crystal & space group & case & method & result \\
\hline
CaO$_{6}$SeZr & P312 & +1.6% biaxial strain in (11$\bar{2}$0), no Poisson relaxation & HSE06 & ⟨d$_{NN}$⟩ 1.906 Å; minimum distance from O to its nearest neighbors 1.798 Å; maximum first-shell O–neighbour separation r$_{max}$ 1.805 Å \\
AsO$_{2}$Ti$_{3}$ & P$\bar{3}$m1 & lattice parameters set to Ti$_{3}$PO$_{2}$ values & r2SCAN & ⟨d$_{NN}$⟩ 2.195 Å; average distance from the As site to its 6 nearest neighbors 2.556 Å \\
β-tridymite silicon(IV) oxide & P6$_{3}$/mmc & +2.25% shear deformation between [11$\bar{2}$0] and [0001] & HSE06 & ⟨d$_{NN}$⟩ 1.600 Å; minimum distance from O to its nearest neighbors 1.598 Å; maximum first-shell O–neighbour separation r$_{max}$ 1.605 Å \\
CoNb$_{4}$ & Ibam & lattice parameters set to Zr$_{4}$Co values & r2SCAN & ⟨d$_{NN}$⟩ 2.662 Å; avg. 1NN shell distance (Nb site) 3.173 Å \\
Mo$_{6}$NbTa$_{5}$ & Immm & +3.6% shear deformation between [001] and [010] & r2SCAN & ⟨d$_{NN}$⟩ 2.737 Å; minimum distance from Mo to its nearest neighbors 2.735 Å; maximum first-shell Mo–neighbour separation r$_{max}$ 2.842 Å \\
Ir$_{4}$NiRh$_{5}$ & P4/mmm & -1.5% strain along the [001] axis, no transverse cell relaxation & r2SCAN & ⟨d$_{NN}$⟩ 2.641 Å; minimum distance from Ni to its nearest neighbors 2.542 Å; maximum first-shell Ni–neighbour separation r$_{max}$ 2.701 Å \\
BaFI & P4/nmm & lattice parameters set to BaFBr values & PBEsol & ⟨d$_{NN}$⟩ 2.873 Å; average distance from the I site to its 9 nearest neighbors 3.439 Å \\
Ni$_{3}$Sn$_{4}$ & C2/m & +1.5% shear deformation between [001] and [010] & r2SCAN & ⟨d$_{NN}$⟩ 2.580 Å; minimum distance from Ni to its nearest neighbors 2.534 Å; maximum first-shell Ni–neighbour separation r$_{max}$ 2.746 Å \\
Ti2ZnGa3 & Cmmm & -1.5% uniaxial strain along [100], other dimensions held & r2SCAN & ⟨d$_{NN}$⟩ 2.671 Å; minimum distance from Ti to its nearest neighbors 2.674 Å; maximum first-shell Ti–neighbour separation r$_{max}$ 2.903 Å \\
AuCdSb & P6$_{3}$mc & lattice parameters set to MgAuSb values & PBEsol & ⟨d$_{NN}$⟩ 2.791 Å; average distance from the Cd site to its 3 nearest neighbors 2.818 Å \\
Ag4SrCS & P-6m2 & on the lattice of Na4SrCS & r2SCAN & ⟨d$_{NN}$⟩ 2.417 Å; avg. 1NN shell distance (Ag site) 3.048 Å \\
AlBGa$_{4}$P$_{4}$Sb$_{2}$ & Cm & lattice parameters set to Ga$_{4}$AlBAs$_{4}$Sb$_{2}$ values & r2SCAN & ⟨d$_{NN}$⟩ 2.313 Å; avg. 1NN shell distance (P site) 2.338 Å \\
ordered Hg$_{0.4}$Cd$_{0.6}$Te & R3m & +2% biaxial strain in (11$\bar{2}$0), no Poisson relaxation & HSE06 & ⟨d$_{NN}$⟩ 2.873 Å; minimum distance from Cd to its nearest neighbors 2.872 Å; maximum first-shell Cd–neighbour separation r$_{max}$ 2.893 Å \\
AgMg$_{3}$Y$_{4}$ & P4/mmm & -1.5% biaxial strain in (110), no Poisson relaxation & r2SCAN & ⟨d$_{NN}$⟩ 3.186 Å; minimum distance from Ag to its nearest neighbors 3.131 Å; maximum first-shell Ag–neighbour separation r$_{max}$ 3.165 Å \\
Ca$_{2}$F$_{8}$Ge & C2/m & lattice parameters set to Sr$_{2}$GeF$_{8}$ values & r2SCAN & ⟨d$_{NN}$⟩ 1.984 Å; average distance from the Ca site to its 8 nearest neighbors 2.506 Å \\
monoclinic Al4GaInSb4P2 & Cm & with the lattice vectors of InGaAl4Sb4As2 & HSE06 & ⟨d$_{NN}$⟩ 2.550 Å; average distance from the P site to its 4 nearest neighbors 2.510 Å \\
Ca$_{8}$H$_{8}$SeTe$_{3}$ & C2/m & lattice parameters set to Sr$_{8}$Te$_{3}$SeH$_{8}$ values & PBEsol & ⟨d$_{NN}$⟩ 2.605 Å; average distance from the Ca site to its 4 nearest neighbors 2.416 Å \\
HfV3Al2C2 & P3m1 & on the lattice of HfV3In2C2 & r2SCAN & ⟨d$_{NN}$⟩ 2.296 Å; average distance from the Al site to its 12 nearest neighbors 3.011 Å \\
Hf3Ti2Se9Te & P3m1 & -4.5% uniaxial strain along [11-20], other dimensions held & r²SCAN+D3(BJ) & ⟨d$_{NN}$⟩ 2.603 Å; minimum distance from Te to its nearest neighbors 2.764 Å; maximum first-shell Te–neighbour separation r$_{max}$ 2.798 Å \\
IrMoNi$_{3}$Ru$_{3}$ & P$\bar{4}$m2 & lattice parameters set to MoIrCo$_{3}$Ni$_{3}$ values & PBEsol & ⟨d$_{NN}$⟩ 2.502 Å; average distance from the Ru site to its 12 nearest neighbors 2.524 Å \\
AsBa$_{2}$Ge$_{2}$P$_{3}$ & C2 & +1.6% strain along the [001] axis, no transverse cell relaxation & HSE06 & ⟨d$_{NN}$⟩ 2.573 Å; minimum distance from P to its nearest neighbors 2.335 Å; maximum first-shell P–neighbour separation r$_{max}$ 2.343 Å \\
Ba$_{3}$HfO$_{9}$Ti$_{2}$ & Amm2 & -2.25% biaxial strain in (010), no Poisson relaxation & r2SCAN & ⟨d$_{NN}$⟩ 2.093 Å; minimum distance from Hf to its nearest neighbors 2.027 Å; maximum first-shell Hf–neighbour separation r$_{max}$ 2.059 Å \\
Hf4Ag3Au5 & I4mm & on the lattice of Ti4Ag3Au5 & r2SCAN & ⟨d$_{NN}$⟩ 2.803 Å; average distance from the Hf site to its 12 nearest neighbors 2.962 Å \\
MnNiSn & P6$_{3}$/mmc & lattice parameters set to MnNiGe values & PBEsol & ⟨d$_{NN}$⟩ 2.404 Å; average distance from the Sn site to its 11 nearest neighbors 2.547 Å \\